1. Ni2InTe [Pbcm], (010) surface, 10.2 Å film: HSE12 mean density of states in a window of roughly ±0.2 eV centred on E<sub>F</sub> 0.413 states/eV per atom
2. Au<sub>6</sub>Sn<sub>3</sub>Bi (100) surface [Cmc2<sub>1</sub>, no. 36], 9.3 Å thick film: HSE06 mean density of states in a window of roughly ±0.2 eV centred on E<sub>F</sub> 0.277 states/eV per atom
3. Ti<sub>6</sub>ZnTe<sub>2</sub> (10-10) surface [P-62m, no. 189], 12.2 Å thick film: HSE06 mean density of states in a window of roughly ±0.2 eV centred on E<sub>F</sub> 0.622 states/eV per atom
4. Sc<sub>3</sub>Rh<sub>2</sub>, slab model of the (0001) surface, thickness ≈ 11 Å, Hf substituted for the outermost Sc: LDA mean density of states in a window of roughly ±0.2 eV centred on E<sub>F</sub> 0.809 states/eV per atom
5. Ti<sub>3</sub>MoSi<sub>4</sub> (010) surface [Cmc2<sub>1</sub>, no. 36], 9.9 Å thick film: r²SCAN+SOC mean density of states in a window of roughly ±0.2 eV centred on E<sub>F</sub> 0.677 states/eV per atom
6. TaSnSe<sub>2</sub> (11-20) surface [P-6m2, no. 187], 10.2 Å thick film: HSE06 (remark: doubtful) mean density of states in a window of roughly ±0.2 eV centred on E<sub>F</sub> 0.333 states/eV per atom
7. Co3Pt3Ni2 [Immm]: LDA mean density of states in a window of roughly ±0.2 eV centred on E<sub>F</sub> 1.320 states/eV per atom, spin polarisation of the electronic states near the Fermi level -61.68 %, largest on-site spin moment 1.721 Bohr magnetons
8. W<sub>4</sub>Mn (100) surface [I4/m, no. 87], 10.3 Å thick film: PBEsol (remark: doubtful) mean density of states in a window of roughly ±0.2 eV centred on E<sub>F</sub> 0.877 states/eV per atom, spin polarisation of the electronic states near the Fermi level -17.63 %, largest on-site spin moment 2.161 Bohr magnetons
9. Hf<sub>6</sub>MoAl [I4/mmm, no. 139]: HSE06 mean density of states in a window of roughly ±0.2 eV centred on E<sub>F</sub> 0.577 states/eV per atom
10. Sc2ZnAl3 [P63/mmc], (10-10) surface, 9.2 Å film: PBEsol mean density of states in a window of roughly ±0.2 eV centred on E<sub>F</sub> 0.879 states/eV per atom
11. VWTaC3 [P3m1], (11-20) surface, 4.6 Å film: rev-vdW-DF2 mean density of states in a window of roughly ±0.2 eV centred on E<sub>F</sub> 0.608 states/eV per atom
12. Y<sub>3</sub>NiIn<sub>3</sub>Sn<sub>2</sub> (10-10) surface [P-62m, no. 189], 13.0 Å thick film: mBEEF mean density of states in a window of roughly ±0.2 eV centred on E<sub>F</sub> 0.481 states/eV per atom